{"formula": "ordered ZnTe0.5S0.5", "sg": "Pna21", "xc": "r2SCAN+rVV10", "B_0 [GPa]": 64}
{"formula": "NaGe3P3", "sg": "Pmc21", "xc": "DFT (r2SCAN)", "B_0 [GPa]": 33}
{"formula": "ZnLa2O4", "sg": "Cmce", "xc": "r2SCAN+rVV10", "B_0 [GPa]": 141}
{"formula": "NiHf5Sb3", "sg": "P63/mcm", "xc": "DFT-PBEsol", "B_0 [GPa]": 135}